First-principles data

formula, system, theory, remark, quadrupole coupling C_Q of ¹⁷O [MHz], field-gradient asymmetry η
"InGaZnO4 (amorphous, low density, 5.24 g/cm³)", "O atom (neighbours Ga at 1.91 Å (which has 4 O), In at 2.14 Å (5 O), In at 2.25 Å (6 O), In at 2.38 Å (5 O); 2.7 Å from the defect) at an O vacancy holding one H (charge +1; as H on metal; the missing O was bonded to 2 In and 1 Ga; nearest metals Ga at 1.8 Å, In at 2.3 Å, In at 2.4 Å, Ga at 3.3 Å and In at 3.4 Å)", HSE06 on r²SCAN geometries, such values missed their lab check; a learned potential made the glass, 3.67, 0.65